Simulation summary

AlCuTe2 [I-42d, #122], under 0.5 GPa pressure by PET-OMAD-S (machine-learned potential) => mean lattice thermal conductivity at 300 K 9.976 W/(m K), lattice thermal conductivity across the c axis at 300 K 10.11 W/(m K), lattice thermal conductivity along the c axis at 300 K 9.716 W/(m K), mean lattice thermal conductivity at 300 K with a single isotope of each element 10.18 W/(m K); vs lab value: AlCuTe2 (chalcopyrite, I-42d) at ambient pressure: thermal conductivity 0.032 W/(cm K), thermal conductivity 0.0325 W/(cm K), or 3.25 W/(m K)
K2Mg2AsSb [P4mm] by WC => calculated smallest direct gap 1.081 eV
BaCu2TiS3Se [P1] by LAK (remark: doubtful: it includes the strain energy of another functional's geometry) => energy of formation -1.3 eV/atom
GaCoGe [F-43m, #216] by DFT (PBEsol) => bulk modulus 140 GPa
tetragonal perovskite RuSrO3 [I4/mcm, #140], +1% biaxial strain parallel to (110) by PBEsol+DMFT => largest lasting moment of a d shell in the paramagnet 1.221 μB, largest instantaneous moment of a d shell 1.858 μB, mass enhancement of the quasiparticles 2.631
Al3GaIn2N6 [P3m1, #156] by r2SCAN meta-GGA => volume 12 Å³/atom
InAg2BS4 [I-4, #82], under biaxial strain of +3% in the (001) plane, other dimensions fixed by DFT (PBEsol) (remark: without LO-TO splitting) => top optical phonon 565 cm-1
F [C2/m, #12], under 1.5 GPa pressure by rVV10 => lowest optical phonon at the zone centre (negative if imaginary) 84.84 cm⁻¹